According to r2SCAN+rVV10 with HSE06 band edges, Tb at the Sb position in chalcostibite CuSbS<sub>2</sub> (Pnma, no. 62) (defect formation energy minimized over growth conditions) has a ΔE<sub>f</sub>(q = 0) with the Fermi energy at the VBM of 0.96 eV.

At the r2SCAN with HSE06 band edges level, C at the O position in Mg<sub>3</sub>(BO<sub>3</sub>)<sub>2</sub> (Pnnm, no. 58) (Wyckoff site 4g, x = 0.25, y = 0.68, z = 0, growth conditions minimizing the defect's E<sub>form</sub>) (remark: further charges may be stable) shows a ΔE<sub>f</sub>(q = -2) with the Fermi energy at the VBM of 13.38 eV.